We ran SevenNet-l3i5 (machine-learned potential) on HfTiO4 (P-4m2) (remark: without LO-TO splitting) and found that its highest-frequency Γ mode without LO–TO splitting is 688 cm^-1.
We ran HSE06 on a sheet of AsSbSe2Te and found that its calculated Eg is 1.13 eV.
We ran r2SCAN on tantalum niobium oxide (TaNbO5) (#10) (-2.4% biaxial strain parallel to (001)) (remark: doubtful) and found that its conduction-band effective mass is 0.79 m_0.
When cadmium zinc tin oxide (CdZnSn2O6) (#146) (-2.4% biaxial strain parallel to (0001)) is calculated with PET-OMAD-S (machine-learned potential), the V/N is 11.9 Å3/atom.
We ran CHGNet 0.3.0 (machine-learned potential) on SnSiS2Se2 (#5) (+4.5% biaxial strain parallel to (001)) and found that its E_strain is 5.885 meV atom⁻¹ and its mean biaxial stress (tension positive) is 0.760 GPa.
When antifluorite Na2Se (Fm-3m) (+2% biaxial strain in the (110) plane) is calculated with HSE06@PBE, the calculated minimum vertical band gap is 2.811 eV.
When Cs2TeCl6 (#225) is calculated with MACE-MPA-0 (machine-learned potential), the incompressibility is 8 GPa.
When rubidium platinum palladium fluoride (Rb4PtPdF12) (#166) is calculated with rev-vdW-DF2, the V/N is 17.5 Å3/atom.
When CdZnSeTe (#160) (-1.6% biaxial strain parallel to (0001)) is calculated with Stillinger-Weber (force field), the E_strain is 4.647 meV atom⁻¹ and the mean biaxial stress (tension positive) is -1.705 GPa.
We ran GFN1-xTB (tight binding) on ordered Zr0.25Ti0.75N (#123) and found that its V/N is 9.5 Å3/atom.
We ran SevenNet-l3i5 (machine-learned potential) on tin hafnium zirconium oxide (Sn2HfZrO6) (#123) and found that its frequency of the lowest Γ-point optical mode (negative values denote imaginary frequencies) is -170.9 cm^-1.
When La2Y2Sc2O9 (P3m1) (on the lattice of La2Y2Lu2O9) is calculated with HSEsol, the calculated Eg is 4.30 eV.